First-principles data

formula & symmetry & system & theory & remark & result \\
\hline
hydroxylated α-cristobalite SiO$_{2}$(101) (single silanols, 4.9 OH/nm²) & - & C atom (in C10H24MoN3; bonded to N and 3 C; one of 2 alike) of the adsorbed product of the step O-H* + Mo(NtBu)2(NMe2)2 → O-Mo(NtBu)2(NMe2)* + HNMe2, adsorption density 0.61 nm⁻² & PBEsol ΔSCF on r²SCAN+rVV10 geometries & not checked against measurements; the product may have lower forms & core-level C 1s binding-energy shift (relative to C bonded to N and 3 C in gaseous Mo(NtBu)2(NMe2)2) 0.21 eV \\
pyridine adsorbed on β-Si3N4(0001) with 6.0 NH2 and 6.0 NH per nm² & - & intact molecule, surface coverage 0.67 nm^-2 & r²SCAN+rVV10 & not checked against measurements & adsorption energy (negative if bound) -0.42 eV \\
bare TiN(100) slab & - & MoCl5 adsorbed on a full inhibitor layer of butyltrihydroxysilane (bound by Si(nBu)(OH)3 → SiC4H11O3* + ½ H2; 5.6 per nm²), A = 1.78 nm² per cell & rev-vdW-DF2//r²SCAN+rVV10 & not checked against measurements; its electronic state is in doubt; the adsorbed precursor is ionized, so this holds only at about one per cell & adsorption energy of the intact molecule, negative when bound -0.74 eV \\
Cu(100) surface carrying 1.0 adsorbed iodine atoms per nm², with no termination before adsorption & - & reaction 1/2 I2(g) → I(surface), surface area of 1.01 nm² per cell & r²SCAN+rVV10 & this method missed its lab check & mean energy of reaction for building up this coverage from zero -2.25 eV \\
aqueous cleavage of the Si-Si bond of SiH(OSiH3)2-SiH3 (a cluster model of silicon's native oxide) by HF & - & plus 3 explicit H2O, etchant conc. 1 M, proceeding associatively & ωB97M-V/C-PCM//B3LYP-D4 & this method missed its lab check; in ωB97M-V/SMD it lies below a neighboring minimum, so is no barrier from that side & free energy at 25 °C of the third activated complex (2 hydrogen transfers) with the separated reactants taken as zero 72.9 kJ/mol \\
TiBr$_{4}$* on Si-terminated C54-TiSi$_{2}$(111) precovered with 8.8 Si*/nm² & - & in-plane cell area 1.36 nm² & RPBE//rev-vdW-DF2 & the same calculation in rev-vdW-DF2 missed its lab check on clean surfaces; an adsorbed state may be short-lived & adsorption energy penalty vs. the clean surface (positive = weaker binding) -0.14 eV \\
N_O defect in a-In-Ga-Zn-O with a cation ratio of In:Ga:Zn = 3:1:1 & - & - & HSE06 (relaxed in HSE06) & a learned potential made the glass; not checked against measurements, and a related check on crystals missed & σ(ΔE$_{rxn}$) over sites for filling V_O from ½N$_{2}$ (q = 0 → -1, E$_{F}$ = E$_{C}$) 0.59 eV \\
cuprite (Cu$_{2}$O) & - & $\mathrm{Cd_{Cu}}$ & r²SCAN with HSE06 band edges & spin-orbit coupling matters here, and is left out; this method missed its lab check & ε(0/+) − E$_{v}$ 1.25 eV; E$_{c}$ − ε(0/+) 0.79 eV; ε(-/0) − E$_{v}$ 1.78 eV; E$_{c}$ − ε(-/0) 0.25 eV \\
adlayer of Cp on N-terminated ε-TaN(10-11) & - & in-plane cell area 1.12 nm² & optB88-vdW//rev-vdW-DF2 & not checked against measurements; a forced packing, past saturation & integral formation energy per adsorbate at 4.5 nm⁻², CH$_{4}$(g)/H$_{2}$(g) references 4.99 eV \\
gas-phase reaction AsH2(OMe) → AsH + MeOH & - & - & ωB97M(2)//PBE0-D3(BJ) & not checked against measurements & reaction enthalpy change, ΔH$_{rxn}$ (298 K) 141.0 kJ/mol \\
AlN & - & $\mathrm{Hf_{Al}}$, q = +1, defect density 1×10²⁰ cm⁻³, RTA at 300 K, without phonon-carrier scattering & PBEsol (partly with r²SCAN force constants) + T-matrix and Boltzmann transport & the same calculation in r2SCAN missed its lab check on dopants that give free carriers; the defect's scattering is probably a little low & phonon frequency at 50% cumulative lattice thermal conductivity 7.0 THz; Λ$_{ph}$ at 50% cumulative κ$_{ph}$ 43 nm \\
Si-H cleavage reaction between the HF$_{2}$⁻ anion and SiGe in aqueous media (cluster model: Si(GeH$_{3}$)(SiH$_{3}$)$_{2}$-H) & - & microsolvated by 3 additional H2O, c(etchant) = 1 mol/L, direct path without an adduct & LC-ωPBE-D3(BJ)/SMD//B3LYP-D4 & this method missed its lab check; the change with temperature is unreliable & log10 of the reaction rate per bond in 1/s from the Eyring equation at 80 °C with 1 M etchant -0.2 \\
amorphous In-Ga-Zn-O (In:Ga:Zn = 1:1:2) & - & Ga atom (bonded to 4 O; 2.82 Å from the defect) at interstitial H (charge -1; as H on metal; nearest metals Zn at 1.6 Å, Zn at 1.9 Å, Zn at 2.6 Å, Ga at 2.8 Å and Zn at 3.2 Å) & r2SCAN & not checked against measurements; a learned potential made the glass; usually not the lowest form at this charge; without the cell's charged background, about 0.2 eV higher per unit of positive charge; with the core hole its sign may differ & Ga 1s binding energy shift in the initial-state approximation, relative to the Ga mean in the pristine film -0.24 eV; Ga 1s binding energy shift in the initial-state approximation, relative to the same atom without the defect 0.04 eV \\
gas-phase dissociation GaH3(thf)⁻ (in loosely held pieces) → GaH3⁻ + THF & - & thf: tetrahydrofuran & ωB97M-V//ωB97X-D3(BJ) & not checked against measurements; the ion is at best metastable; a dipole-bound anion wouldn't show in this basis & reaction energy for dissociation at 0 K 0.30 eV \\
nitrogen incorporated in place of oxygen in a low-density amorphous InGaZnO$_{4}$ network (mass density 5.53 g/cm³) & - & at an O site originally bonded to Ga at 1.88 Å, Zn at 1.99 Å, Ga at 2.02 Å, In at 2.31 Å & HSE06 & a learned potential made the glass; not checked against measurements, and a related check on crystals missed; a single hole may be bound too weakly; one site in one model & E$_{c}$ − ε(0/+) 0.22 eV; E$_{c}$ − ε(-/0) 1.36 eV; ε(0/+) − E$_{v}$ 2.29 eV; ε(-/0) − E$_{v}$ 1.15 eV \\
amorphous In-Zn oxide (In:Zn = 1:2) & - & O atom (bonded to 4 Zn at 1.89 to 2.03 Å), defect-free, quenched sample 2 & r2SCAN & such values missed their lab check; a learned potential made the glass & ¹⁷O quadrupolar coupling constant C_Q 1.09 MHz; EFG asymmetry parameter η 0.48 \\
gaseous Ru(C4H6)(CO) & - & name: (butadiene)(carbonyl)ruthenium & PBE0-D3(BJ)//ωB97X-D3(BJ) & not checked against measurements & VIE 7.58 eV; adiabatic IE 7.02 eV; E(neutral) − E(anion) with both at the neutral equilibrium geometry 0.61 eV; adiabatic electron affinity 0.93 eV; anion vertical detachment energy 1.18 eV \\
gas-phase dissociative ionization e⁻ + GaMe(OH)2 → GaMe(OH)⁺ + OH + 2 e⁻ & - & - & r²SCAN-D4//ωB97X-D3(BJ) & not checked against measurements & thermodynamic threshold energy at 0 K 11.15 eV \\
relaxed-Si$_{0.5}$Ge$_{0.5}$(001)/SiO$_{2}$ heterostructure & - & Si atom (bonded to 3 O at 1.62 to 1.65 Å and 1 Ge at 2.42 Å; 0.2 Å into the amorphous SiO2 from the interface) in a stack & HSE06 & one small model of the interface; the alloy is an ordered stand-in & IAO partial charge on Si in the ground state 1.47 e \\
4H-SiC(0001), with one H on each top Si atom, after replacing 12.2 H per nm² by F & - & removal of one surface atom as CF4(g), surface area of 0.98 nm² per cell & r²SCAN+rVV10 & not checked against measurements; a rebuilt layer, which a real surface needn't reach; an upper bound; on the hexagonally stacked one of this polytype's two terraces & removal energy at the easiest site found, with any ligands taken from the surface 15.28 eV \\
beta-Ga$_{2}$O$_{3}$ & C2/m, #12 & $\mathrm{N_{O}}$, at the 4i position with 3 Ga nearest neighbours at 1.87 Å on average & r²SCAN with HSE06 band edges & this method missed its lab check & highest stable charge state 1 e; lowest charge state that is stable -1 e \\
Si(100)-(2×1), with one Cl on each dimer atom & - & - & HSE06+D3(BJ)//r²SCAN+rVV10 & a thin slab's edges, which may be those of its other face & valence band maximum relative to the vacuum level -6.49 eV; conduction band minimum relative to the vacuum level -4.80 eV \\
SiH2OCH3 adsorbed on Si-terminated TaSi2(10-12) & - & - & rev-vdW-DF2 & this method missed its lab check; the surface itself rearranges & formation energy relative to CH$_{4}$(g), H$_{2}$O(g), SiH$_{4}$(g) and H$_{2}$(g) -0.88 eV \\
neutral Al atom interacting with a neutral Ba atom in vacuum & - & lowest-energy state found, zero impact parameter, as a function of c.m. collision energy & scalar-relativistic ωB97M-V & not checked against measurements & turning-point distance for a collision energy of 1000 eV 0.554 Å; turning-point distance for a collision energy of 3000 eV 0.3714 Å \\